Calculated properties

Calculations on a N–P defect pair (N_Ge–P_Ge) in diamond-cubic Ge (at the measured lattice, charge 0, C3v symmetry) with PBEsol yield a N–Ge separation averaged over 3 neighbours of the defect's nitrogen atom (64-site supercell, single-k-point sampling) of 1.942 angstrom and a P–Ge separation averaged over 3 neighbours of the defect's phosphorus atom (64-site supercell, single-k-point sampling) of 2.368 angstrom.